According to r2SCAN meta-GGA, Hf3GeSi5 in Cmcm has a formation energy of -0.5 eV/atom.
At the r2SCAN meta-GGA level, the (12-31) surface of Sc2Ni12Ge7 in P-6 (no spin) shows a surface energy per unit area of 1.6 J/m².
According to HSE06 hybrid DFT, rhombohedral Sn2MgLi2Se4 in R3m, #160 has a calculated minimum direct band gap of 0.79 eV.
According to r2SCAN meta-GGA, the (210) facet of cubic AlAcO3 in Pm-3m, #221 has a surface energy per unit area of 1.6 J/m².
At the r2SCAN meta-GGA level, trigonal InSi24Sb8 in P-3m1, #164 shows a magnetic moment per atom of 0.0 μB per atom.
At the r2SCAN+U level, hexagonal MnRaO3 in P63/mmc, #194 shows a shear modulus of 32 GPa and a modulus of elasticity of 86 GPa.
At the r2SCAN meta-GGA level, cubic Be4CuPt in F-43m, #216 shows a mass density of 8.67 g cm⁻³, an energy above the convex hull of competing phases of 12 meV/atom, a cohesive energy of 4.54 eV/atom and a total DOS at the Fermi energy of 0.22 per eV per atom.
At the r2SCAN meta-GGA level, the (103) facet of orthorhombic AlBaLiAs2 in Fddd, #70 shows a surface energy per unit area of 0.5 J/m².
According to r2SCAN meta-GGA, the (001) facet of orthorhombic GaLa3C in Pnma, #62 has a work function Φ of 2.1 eV.
According to r2SCAN+rVV10, monoclinic MgLaSiO4F in C2/c, #15 has a shear modulus of 57 GPa.
According to r2SCAN meta-GGA, CaAs2O6 in C2/c has a compression modulus of 46 GPa.
At the r2SCAN meta-GGA level, the (102) facet of tetragonal Al2NiMg in P4/mmm, #123 (nonmagnetic calculation) shows a work function Φ of 4.2 eV.
According to the study of doping limits (r2SCAN+rVV10, against HSE06's band edges), orthorhombic GaSbSe in Pbam, #55 has an EF − EV at the p-type doping limit of 0.02 eV and an EC − EF at the n-type doping limit of 0.33 eV.
According to r2SCAN meta-GGA, the (111) facet of orthorhombic Cd2PbO4 in Pbam, #55 has an IP of 6.2 eV.
According to r2SCAN meta-GGA, FeSiN2 in Cc has a magnetic moment per atom of 0.0 μB per atom.
At the HSE06 hybrid DFT level, rhombohedral MgTiB2O6 in R-3, #148 shows a calculated band gap Eg of 4.7 eV.